[HSE] Al8SbAs7 (F-43m), Cl on Sb's site, an ordered alloy: r_min(Cl–Al), charge state q = +2 = 2.64 angstrom, distance of the Cl atom from the lattice site, charge +2 = 0.03 angstrom, r_min(Cl–Al), charge state q = +1 = 2.51 angstrom, distance of the Cl atom from the lattice site, charge +1 = 0.23 angstrom, r_min(Cl–Al), charge state q = 0 = 2.52 angstrom, distance of the Cl atom from the lattice site, charge 0 = 0.27 angstrom